Simulation summary

According to PBEsol, SnCdSe₂(110) surface (P4/mmm, no. 123) (5.8 Å film) has a surface energy of 0.26 J/m².
According to r2SCAN, Ta4GaSe4S4 (F-43m) has a density ρ of 7.486 g/cm^3, a mean distance to the closest neighbouring atom of 2.406 Å, a length of lattice vector a of 10.32 Å and an average distance from Se to the nearest atom of 2.403 Å.
At the optB88-vdW level, a neutral gallium-on-antimony antisite defect (Ga_Sb) (site 3 of 4) in Ga₃Al₃As₂Sb₄ (Pm, no. 6) (24-atom cell, from the pure elements) (remark: doubtful: it includes the strain energy of another functional's geometry) shows a defect formation energy of 1.34 eV.
According to vdW-DF2, O substituting for N (site 2 of 3) in Zn3MoN4 (Pmn21) (1 in 16) has a total spin magnetic moment of the cell of 0.919 μB and a largest local magnetic moment (spin contribution) of 0.309 μB.